Within PBEsol, Si: silicon with 1 Ge and 1 P added, and 3 Si removed, in charge state −2, structure d3fbdd is found to have a total energy change from the initial state of -0.72 eV.